[DFT (r2SCAN)] CrAu14Al (space group #38): theoretical band gap with spin-orbit coupling = 0.00 eV
[DFT (r2SCAN)] Ti2WPd (space group #123): theoretical band gap with spin-orbit coupling = 0.00 eV
[hybrid DFT (HSE06)] HfZr2Ni4As4 (space group #6): theoretical band gap with spin-orbit coupling = 0.00 eV
[hybrid DFT (HSE06)] ZrAt2Br (space group #63): theoretical band gap with spin-orbit coupling = 0.00 eV